Simulation summary

DFT-PBEsol run on Al3GaAs4 [P-43m] finished: mass per unit volume = 4.087 g cm⁻³, nearest-neighbor distance averaged over all atoms = 2.458 angstrom, unit cell dimension a = 5.677 angstrom, mean separation ⟨d⟩ between arsenic and its 4 closest neighbors = 2.458 angstrom
hybrid DFT (HSE06) run on Ga3Al2Sb5 (100) [Imm2], 8.7 Å thin film finished: ionization potential = 5.08 eV
MACE-MPA-0 (machine-learned potential) run on In2Ga3Sb5 [Imm2] finished: bulk modulus = 45 GPa
DFT-PBE run on orthorhombic molybdenum hemicarbide (010), 12.1 Å thin film finished: surface energy σ = 2.98 J/m²